Q: What does r2SCAN+rVV10 give for Tl5VO5 (P1, no. 1) (ISPIN = 1)?
A: The formation energy is -1.40 eV/atom.

Task: estimate the r2SCAN+rVV10 result for Ba3BeTe2S3 (P6_3/mcm, no. 193).
Answer: formation energy -1.75 eV/atom

Q: What does r2SCAN+U give for Na4Cu2O3 (Cmcm, no. 63)?
A: The formation energy is -1.23 eV/atom.

Task: estimate the r2SCANh result for Bi2MoO6 (Pca2_1, no. 29).
Answer: formation energy -1.70 eV/atom

Task: estimate the DFT (r2SCAN) result for Tl2Zn3S4 (Ibam, no. 72).
Answer: formation energy -0.73 eV/atom

Q: What does r2SCAN+U+rVV10 give for Pb2CdMnS2Br4 (C2/m)?
A: The formation energy is -1.00 eV/atom.

Task: estimate the DFT (r2SCAN) result for YAlO3 (Pnma, no. 62).
Answer: formation energy -3.64 eV/atom
In experiments on YAlO3 (Pnma), the formation enthalpy is -1813.4 kJ/mol (perovskite, 298 K).

Task: estimate the DFT-PBEsol result for CaMg (Pm-3m).
Answer: formation energy -0.09 eV/atom